When AuCu2 (001) in I4_1/amd, no. 141 (23.0 Å film) is calculated with EAM (force field), the E_surf is 1.31 J/m2. When BaIrIn2 (11-20) in R3m, no. 160 (4.7 Å film) is calculated with PET-MAD-S 1.6 (machine-learned potential), the E_surf is 0.64 J/m2.